Computed values

[BEEF-vdW] MnO2 [Fd-3m]: magnetic moment = 0.00 μ_B/atom